DFT results

a free-standing (110) film of 10 cation layers cut from rock salt (Fm-3m) AlN (2×2 cell, with 2 H2O taken up on each face per 46 Å² cell) was studied in PBEsol on r2SCAN+rVV10 geometries (remark: not checked against measurements), where its excess energy over bulk wurtzite (space group P63mc) and isolated H2O at 0 K equals 264.8 meV per cation and its E_parent − E_wurtzite, wurtzite being P63mc equals 207.2 meV per cation.
Within RPBE, one Cr adatom at the triangular-microfaceted B step of the Cu(111) surface (remark: the same calculation in r2SCAN+rVV10 missed its lab check on barriers) is found to have an energy barrier for adatom hops across the upper terrace of 0.017 eV, an Ed for hopping along the lower side of the step edge of 0.196 eV, a barrier for adatom descent by rolling over the step edge, from the upper-edge site of 0.461 eV, an ES barrier for descent by hopping, E_saddle(step) − E_saddle(terrace) of 0.444 eV, a step-down diffusion barrier via atomic exchange, relative to the upper-edge site of 0.210 eV and an ES barrier for descent by exchange, E_saddle(step) − E_saddle(terrace) of 0.193 eV.